First-principles data

Compound & System & Functional & Remark & log10 of the upper-bound first-order rate constant (s⁻¹) at 300 °C under 100 Pa of N$_2$ \\
\hline
gas-phase reaction Al(CH3CH(CH2)CH3)I2 → AlI2 + CH3CH(CH2)CH3 & - & a collision-limit estimate on ωB97M-V//PBE0-D3(BJ) with Lindemann falloff & not checked against measurements & -10.0 \\
gas-phase reaction Zn(C2H5)(acac) → Zn(C2H5)(CH3) + CH3C(O)CHCO & acac: acetylacetonate & transition-state theory on PBE0-D3(BJ) with Lindemann falloff & the same calculation in ωB97M-V missed its lab check on main-group rates; a bond opens before this saddle, over an unknown barrier & -8.5 \\
gas-phase reaction CH3CHCHCCH → CH3CHCCCH + H & - & a collision-limit estimate on PBE0-D3(BJ) with Lindemann falloff & not checked against measurements & -19.1 \\
gas-phase reaction cyclo[CH(CH(CH3)2)CH2CH2CH(CH3)CH2CH2] → cyclo[CH(CH3)CH2CH2CH(CHCH3)CH2CH2] + CH3 & - & a collision-limit estimate on ωB97M(2)//PBE0-D3(BJ) with Lindemann falloff & not checked against measurements & -13.2 \\
gas-phase reaction HCOOH → COOH + H & - & a collision-limit estimate on PBE0-D3(BJ) with Lindemann falloff & not checked against measurements & -22.5 \\
gas-phase reaction MoHCp(CO)3 → MoH(CO)3 + Cp & - & a collision-limit estimate on PBE0-D3(BJ) with Lindemann falloff & not checked against measurements & -23.3 \\
the gas-phase reaction Ir(MeCp)(chd) → Ir(chd) + MeCp & chd: 1,3-cyclohexadiene & a collision-limit estimate on CCSD(T)//PBE0-D3(BJ) with Lindemann falloff & not checked against measurements & -26.6 \\
the gas-phase reaction Ir(cod)Cp → IrCp + cod & cod: 1,5-cyclooctadiene & a collision-limit estimate on ωB97M(2)//PBE0-D3(BJ) with Lindemann falloff & not checked against measurements; the products need a change of spin & -27.9 \\
gas-phase reaction cyclo[C(CH2CH3)CH2CH2CH2CH] → cyclo[C(CH2)CH2CH2CH2CH] + CH3 & - & a collision-limit estimate on ωB97M(2)//PBE0-D3(BJ) with Lindemann falloff & not checked against measurements & -10.4 \\
gas-phase reaction CH3CH(CH3)OH → CH3CHOH + CH3 & - & a collision-limit estimate on PBE0-D3(BJ) with Lindemann falloff & not checked against measurements & -12.5 \\
gas-phase reaction Al(N(CH3)2)I2 → AlI2 + N(CH3)2 & - & a collision-limit estimate on ωB97M-V//PBE0-D3(BJ) with Lindemann falloff & not checked against measurements & -14.6 \\
gas-phase reaction Al(hfac)I2 → Al(hfac)I + I & hfac: hexafluoroacetylacetonate & a collision-limit estimate on CCSD(T)//PBE0-D3(BJ) with Lindemann falloff & not checked against measurements & -8.3 \\
gas-phase reaction TaH3Cp2 → TaH3Cp + Cp & - & a collision-limit estimate on ωB97M(2)//PBE0-D3(BJ) with Lindemann falloff & not checked against measurements; far from the other functionals & -23.3 \\
the gas-phase reaction CHCCHCHCCH → CHCCHCHCC + H & - & a collision-limit estimate on ωB97M(2)//PBE0-D3(BJ) with Lindemann falloff & not checked against measurements & -32.1 \\
the gas-phase reaction AlH2(N(CH3)2) → AlH2 + N(CH3)2 & - & a collision-limit estimate on ωB97M(2)//PBE0-D3(BJ) with Lindemann falloff & not checked against measurements & -17.8 \\
gas-phase reaction CHCCHCHCCH → CHCCHCCCH + H & - & a collision-limit estimate on ωB97M(2)//PBE0-D3(BJ) with Lindemann falloff & not checked against measurements & -22.0 \\
the gas-phase reaction SiH2Cl2 → SiH2Cl + Cl & - & a collision-limit estimate on ωB97M(2)//PBE0-D3(BJ) with Lindemann falloff & not checked against measurements & -26.9 \\
gas-phase reaction Mo((CH3)3CN)2(N(CH3)2)2 → Mo((CH3)3CN)(N(CH3)2)2 + (CH3)3CN & - & a collision-limit estimate on PBE0-D3(BJ) with Lindemann falloff & not checked against measurements; a ground state's spin is unsure; a species has a lower, rearranged form; the products need a change of spin & -22.9 \\
gas-phase reaction Ru(PF3)5 → Ru(PF3)4 + PF3 & - & a collision-limit estimate on PBE0-D3(BJ) with Lindemann falloff & not checked against measurements & 2.7 \\
the gas-phase reaction MoCl3 → MoCl2 + Cl & - & a collision-limit estimate on ωB97M-V//PBE0-D3(BJ) with Lindemann falloff & not checked against measurements & -21.2 \\
gas-phase reaction CH3C(O)CHCO → CH3C(CH)O + CO & - & a collision-limit estimate on ωB97M-V//PBE0-D3(BJ) with Lindemann falloff & not checked against measurements; a ground state's spin is unsure; the products need a change of spin & -10.6 \\
gas-phase reaction AlBr2Cl → AlBrCl + Br & - & a collision-limit estimate on CCSD(T)//PBE0-D3(BJ) with Lindemann falloff & not checked against measurements & -23.7 \\
gas-phase reaction SiI3OCH(CH3)2 → SiI2OCH(CH3)2 + I & - & a collision-limit estimate on CCSD(T)//PBE0-D3(BJ) with Lindemann falloff & not checked against measurements & -9.2 \\
gas-phase reaction MoOBr2 → MoBr2 + O & - & a collision-limit estimate on CCSD(T)//PBE0-D3(BJ) with Lindemann falloff & not checked against measurements & -44.4 \\